Calculated properties

formula  symmetry  observed  theory  computed bandgap energy [eV]
IrGe  Pnma  band gap 0 eV (B13, MnP type, a metal, no gap)  MGGAC  0.00
NiTa  Pmma  -  AM05  0.00